{"formula": "spinel MgGa2O4", "sg": "Fd-3m", "xc": "HSE06@PBE", "computed band gap [eV]": 5.00}
{"formula": "ordered Mg0.5Hg0.5S", "sg": "P-4m2", "case": "in the unit cell of CdHgS2", "xc": "GGA-PBEsol", "computed band gap [eV]": 0.95}
{"formula": "LaLuV2O8", "sg": "I-4m2", "xc": "r²SCAN", "computed band gap [eV]": 3.28}
{"formula": "WZ AlAs", "experimental value": "AlAs (F-43m): band gap = 2.17 eV (300 K, indirect)", "xc": "HSE", "computed band gap [eV]": 2.41}
{"formula": "rock-salt NaBr", "sg": "Fm-3m", "experimental value": "band gap = 7.5 eV (NaCl structure)", "xc": "HSE06@PBE", "computed band gap [eV]": 5.33}
{"formula": "MgAg", "sg": "R-3m", "experimental value": "MgAg (Pm-3m): band gap = 0 eV (metallic, no gap)", "xc": "LAK", "computed band gap [eV]": 0.00}
{"formula": "zinc-blende AlP", "experimental value": "band gap = 2.4 eV (cubic, 298 K)", "xc": "PBEsol+D3(BJ)", "computed band gap [eV]": 1.41}
{"formula": "ferroelectric LiTaO3", "sg": "R3c", "experimental value": "band gap = 4.6 eV", "xc": "GGA-PBE", "computed band gap [eV]": 3.84}
{"formula": "ZrTi2C3", "sg": "Immm", "xc": "GGA-PBEsol", "computed band gap [eV]": 0.00}
{"formula": "α-AlF3", "sg": "R-3c", "case": "at p = 2.5 GPa", "experimental value": "AlF3 (R-3c) at ambient pressure: band gap = 11.0 eV (approximate value)", "xc": "LDA", "computed band gap [eV]": 8.33}
{"formula": "ZnSe", "case": "under biaxial strain of +2% in the (001) plane", "experimental value": "unstrained ZnSe (F-43m): band gap = 2.6 eV (300 K)", "xc": "HSE06@PBE", "computed band gap [eV]": 2.21}
{"formula": "GaAl2AsP2", "sg": "P3m1", "xc": "HSE06@PBE", "computed band gap [eV]": 2.07}
{"formula": "Pt2CuIn", "sg": "P4/mmm", "xc": "GGA-PBEsol", "computed band gap [eV]": 0.00}
{"formula": "L21 HfPd2Ga", "xc": "LDA", "computed band gap [eV]": 0.00}
{"formula": "Ca2SO", "sg": "P4/mmm", "xc": "PBE0@PBE", "computed band gap [eV]": 4.60}
{"formula": "Ti2InC MAX phase", "case": "(0001) in-plane biaxial strain of +2%, no out-of-plane cell relaxation", "experimental value": "unstrained Ti2InC (P63/mmc): band gap = 0 eV (a metal, no gap)", "xc": "GGA-PBEsol", "computed band gap [eV]": 0.00}